DFT results

a mean-field microkinetic model on rev-vdW-DF2 (worse than guessing on published processes) gives thermal ALD of CoSi2 on Si-terminated CoSi2(111) from Co(acac)3, then Si3H8 (doses: 10 Pa for 2 s then 100 Pa for 10 s, with 5 s purges, acac: acetylacetonate) (remark: this model missed its lab check; growth from the precursor alone may be false; the model has no sink for the precursor's carbon, so any that stays limits growth; no growth of CoSi2, with solid SiO2 favoured; that may be false, as this functional puts deposition too far uphill) a net Co growth per cycle (100 °C) of 0.00 atoms/nm² and a net Si growth per cycle (100 °C) of 0.00 atoms/nm².
a mean-field microkinetic model on optB88-vdW//rev-vdW-DF2 (worse than guessing on published processes) gives Co2(CO)8/SiHCl3/H2 thermal ALD of CoSi (dosed in that order) on Co/Si-terminated CoSi(100) (doses: 10 Pa for 2 s then 100 Pa for 10 s then 100 Pa for 10 s, with 5 s purges) (remark: this model missed its lab check; growth from the precursor alone may be false; the model has no sink for the precursor's carbon, so any that stays limits growth; unlimited, CVD-like growth from an endless supply of gas, off the film's composition, with solid C favoured) a net Co growth per cycle (300 °C) of 4800 atoms/nm², a net Si growth per cycle (300 °C) of 2.1 atoms/nm², a net Co growth per cycle (400 °C) of 160000 atoms/nm² and a net Si growth per cycle (400 °C) of 0.00 atoms/nm².